formula & symmetry & functional & V/N [Å³/atom] \\
\hline
Ba₃Bi₂SSr & Immm, No. 71 & LDA & 39.8 \\